Computed values

[DFT-HSE06] L12 NbRh₃, biaxial ε∥ = -3%, (111) plane (remark: without LO-TO splitting): highest zone-center phonon frequency = 288 cm⁻¹
[r2SCAN+SOC] AlAsIn₂N₂ (P3m1, trigonal): formation energy = -0.27 eV per atom
[DFT-r2SCAN] Ag2ZnSiS4 (Pmn21), +1% biaxial strain in the (001) plane: lowest optical phonon at the zone centre (negative if imaginary) = 34.66 cm⁻¹, mean electronic relative permittivity = 5.776, long-wavelength refractive index (mean over directions) = 2.403
[PBEsol+D3(BJ)-ATM] ordered Al₀.₇₅In₀.₂₅O (Amm2, orthorhombic): static dielectric constant = 9.4
[DFT-HSE06] CaCs₂O₈S₂ (R3̄m, rhombohedral): calculated band gap = 7.41 eV
[DFT-PBEsol] Al₂AsO₈P (Cmmm, orthorhombic), strained +3.6% in shear between [001] and [100]: energy relative to the unstrained cell = 7.888 meV/atom, shear stress = 8.210 GPa
[DFT-PBEsol] Li2HfN2 (P-3m1): lowest optical phonon at the zone centre (negative if imaginary) = 200.5 cm⁻¹, mean electronic relative permittivity = 7.116, long-wavelength refractive index (mean over directions) = 2.667, birefringence (extraordinary less ordinary index) = -0.544
[PBEsol+DMFT] TiPt5P (P4/mmm): largest lasting moment of a d shell in the paramagnet = 0.222 μB, largest instantaneous moment of a d shell = 1.563 μB, mass enhancement of the quasiparticles = 1.111